near-interfacial O atom occupying one C site in a stack of SiO₂ on the polar planes of 4H-SiC, depth 3.6 Å in 4H-SiC from interface 2, C-face (000-1) 4H-SiC/SiO₂, 4-fold Si-coordinated site; TASK (remark: one site in one model; a metastable level in HSE06; the same calculation in HSE06 missed its lab check); Fermi level above the 4H-SiC VBM at which charge states +2 and +1 have equal formation energy 1.39 eV; Fermi level above the 4H-SiC VBM at which charge states +1 and 0 have equal formation energy 0.47 eV